Computed values

Q: What does r2SCAN give for the F-N pair (F off-centre on a vacant Mo site and interstitial N) in Mo in Im-3m (108-site supercell, 2.76 Å apart, sharing 2 host neighbours, F beside 5 Mo, N beside 4 Mo)?
A: The minimum N-Mo distance is 1.92 Å.